DFT results

Compound; Space group; Case; measured; Theory; Result
monoclinic AlB₂N₂P; #8; -; -; LDA; lowest zone-centre optic mode frequency (negative when imaginary) 184.6 cm⁻¹
PtNi3; Pm-3m; on the lattice of MnNi3; -; SevenNet-0 (machine-learned potential); lowest zone-centre optic mode frequency (negative when imaginary) 136.7 cm⁻¹
orthorhombic nickel monosilicide (NiSi); #59; +1.5% (001) biaxial strain; -; PET-OMat-S (machine-learned potential); lowest zone-centre optic mode frequency (negative when imaginary) 175.8 cm⁻¹
wurtzite SiGe; #186; uniaxial ε_[112̄0] = +2.4%, ε⊥ = 0; -; PET-OMAD-S (machine-learned potential); lowest zone-centre optic mode frequency (negative when imaginary) 69.49 cm⁻¹
tetragonal HfPtSiP; #129; -; -; MACE-MPA-0 (machine-learned potential); lowest zone-centre optic mode frequency (negative when imaginary) -85.60 cm⁻¹
tetragonal Al₂AsSb; #115; under biaxial strain of +3% in the (001) plane, other dimensions fixed; -; SevenNet-l3i5 (machine-learned potential); lowest zone-centre optic mode frequency (negative when imaginary) 86.35 cm⁻¹
orthorhombic AgBi₂; #63; -; -; PBEsol; lowest zone-centre optic mode frequency (negative when imaginary) 42.28 cm⁻¹
zinc-blende InP; F-43m; +2% biaxial strain in the (001) plane; -; rev-vdW-DF2; lowest zone-centre optic mode frequency (negative when imaginary) 278.9 cm⁻¹
trigonal Cu₂InGaO₄; #164; -; -; MACE-MPA-0+D3(BJ) (machine-learned potential); lowest zone-centre optic mode frequency (negative when imaginary) 42.01 cm⁻¹
rock-salt caesium chloride; #225; -2% [110] uniaxial strain; unstrained CsCl (Pm-3m): electronic permittivity 2.63 (290 K); PBEsol; "lowest zone-centre optic mode frequency (negative when imaginary) 96.50 cm⁻¹; direction-averaged optical dielectric constant 2.514"
pyrite-type platinum diantimonide; -; -; -; PET-MAD-S 1.6 (machine-learned potential); lowest zone-centre optic mode frequency (negative when imaginary) 68.77 cm⁻¹
half-Heusler TiNiSi; -; -0.8% [111] uniaxial strain; -; PBE; lowest zone-centre optic mode frequency (negative when imaginary) 293.8 cm⁻¹